Q: What does DFT-HSE06 give for Co2Mn5S8 (space group Cm)?
A: The calculated band gap is 1.1 eV.

Task: estimate the DFT-r2SCAN result for Sr2Mg3S5 (space group R-3m).
Answer: magnetic moment per atom 0.0 μ_B/atom

Task: estimate the r²SCANh result for Zn2HfGeW2O12 (space group Pnc2).
Answer: calculated Eg (direct) 4.42 eV and ρ 8.04 g/cm^3

Task: estimate the DFT-r2SCAN result for TiMoC2 (space group R-3m).
Answer: cell volume per atom 10 Å^3/atom

Q: What does r²SCAN+rVV10 give for Ni4AlPSe4 (space group P3m1)?
A: The formation energy per atom is -0.5 eV/atom.

Task: estimate the r²SCAN+rVV10 result for C3N4 (space group P63/m).
Answer: magnetic moment per atom 0.0 μ_B/atom

Task: estimate the DFT-HSE06 result for Ba2CaIrO6 (space group Fm-3m).
Answer: volume magnetization μ0M 0.00 T

Q: What does DFT-r2SCAN give for In2MoO3 (space group P3)?
A: The formation energy per atom is -1.5 eV/atom.

Task: estimate the r²SCAN+rVV10 result for cubic Rb2TeI6.
Answer: cell volume per atom 43 Å^3/atom

Task: estimate the r²SCAN+rVV10 result for Sc2RuZn (space group P4/mmm).
Answer: modulus of rigidity 52.1 GPa and modulus of elasticity 135 GPa

Task: estimate the DFT-r2SCAN result for LaVMn2 (space group Cmcm).
Answer: magnetic moment per atom 0.0 μ_B/atom

Q: What does DFT-r2SCAN give for Nb2Cu2B (space group Cmcm)?
A: The ρ is 8.23 g/cm^3, the decomposition energy ΔEd (compound minus competing phases) is 147 meV per atom, the cohesive energy per atom is 5.58 eV/atom and the density of states at the Fermi energy is 0.59 per eV per atom.